YScIn2N4 in I4/mmm, [001]–[100] shear strain: +3% by PBE (remark: doubtful) => DOS near EF (about ±0.2 eV) 0.011 states/eV per atom